Calculated properties

According to PET-MAD-S 1.6 (machine-learned potential), Ag3CuBr8 (space group R-3m) has a softest optical mode frequency at q = 0 (negative if unstable) of -25.86 cm^-1. At the HSE06+D3(BJ) level, C₈H₈Fe₂N₈O₄S₂ (space group P1̄, no. 2) (at 0.5 GPa) (remark: doubtful: the cell isn't fully relaxed) shows a softest optical mode frequency at q = 0 (negative if unstable) of 29.77 cm^-1. At the SevenNet-l3i5 (machine-learned potential) level, O₅PbSr₄ (space group I4/mmm, no. 139) shows a softest optical mode frequency at q = 0 (negative if unstable) of -205.7 cm^-1. According to SevenNet-l3i5 (machine-learned potential), Li₇Pt (space group Fm3̄m, no. 225) has a softest optical mode frequency at q = 0 (negative if unstable) of -96.09 cm^-1. According to GGA-PBEsol, LiIrGe2O6 (space group R3) has a softest optical mode frequency at q = 0 (negative if unstable) of 174.8 cm^-1. At the GGA-PBEsol level, CoFe₂MnNi (space group Fmm2, no. 42) shows a softest optical mode frequency at q = 0 (negative if unstable) of -81.20 cm^-1. At the GGA-PBEsol level, Ru2Ni3PtAl6 (space group P4/mmm) shows a softest optical mode frequency at q = 0 (negative if unstable) of 63.36 cm^-1. At the r2SCAN+D3(BJ) level, C₂H₆Cl₂SO (space group P2₁, no. 4) shows a softest optical mode frequency at q = 0 (negative if unstable) of 32.22 cm^-1. According to GGA-PBEsol, Au₃Nb₅ (space group P4/mmm, no. 123) has a softest optical mode frequency at q = 0 (negative if unstable) of 41.40 cm^-1. According to r2SCAN meta-GGA, HgMgS₂ (space group P3m1, no. 156) has a softest optical mode frequency at q = 0 (negative if unstable) of 47.92 cm^-1. According to MACE-MPA-0 (machine-learned potential), LuAuAg (space group I4mm) has a softest optical mode frequency at q = 0 (negative if unstable) of 86.99 cm^-1. At the vdW-DF-cx level, GeHfO₃ (space group R3m, no. 160) shows a softest optical mode frequency at q = 0 (negative if unstable) of 153.2 cm^-1. According to SevenNet-0 (machine-learned potential), C₃CrTaZr (space group Imm2, no. 44) has a softest optical mode frequency at q = 0 (negative if unstable) of 118.7 cm^-1. At the GGA-PBEsol level, La₄PSeTe₂ (space group P2/m, no. 10) shows a softest optical mode frequency at q = 0 (negative if unstable) of 63.68 cm^-1. According to MACE-MPA-0 (machine-learned potential), CuMg₂S₄Sc (space group I4̄2m, no. 121) has a softest optical mode frequency at q = 0 (negative if unstable) of 81.16 cm^-1. At the PET-OMat-S (machine-learned potential) level, Nb8Cu (space group I4/mmm) shows a softest optical mode frequency at q = 0 (negative if unstable) of 107.7 cm^-1.